First-principles data

Hf₃Al₂, (100) slab, ca. 11 Å thick, outermost aluminum exchanged for tin | DFT-HSE06 | density of states within about 0.2 eV of the Fermi level 0.556 states/eV per atom
CaIrPtSi₂ [P4/nmm] | DFT-PBEsol (remark: without LO-TO splitting) | highest zone-center phonon 431 cm⁻¹
PdCu8, (100) film, about 12 Å thick ({110} on the underlying cubic axes), with Au for the outermost Cu | DFT-PBEsol | density of states within about 0.2 eV of the Fermi level 0.291 states/eV per atom
Zr4PtGa [P4/mcc], (101) surface, 8.4 Å film | DFT-HSE06 | computed band gap 0.00 eV